First-principles data

* triclinic Ag2Au10La (space group P-1, #2), neutral La interstitial (La(i)), 26-atom cell: DFT (PBEsol) density of states within about 0.4 eV of the Fermi level 0.359 states/eV per atom
* cubic PtRhV6 (space group Pm-3, #200), Fe incorporated on the Rh sublattice (Fe(Rh)), 1 in 4: TPSS density of states within about 0.4 eV of the Fermi level 1.090 states/eV per atom
* tetragonal Ni2PdPtFe6 (space group P4mm, #99), Cr incorporated on the Fe sublattice (Cr(Fe)) (site 3 of 6), 8.33% Cr: WC largest spin moment on one atom 2.820 μB
* Bi2AsS2 (space group C2/m), (010) surface, 4.0 Å film: DFT (LDA) (remark: doubtful: it includes the strain energy of another functional's geometry) surface energy 0.57 J/m²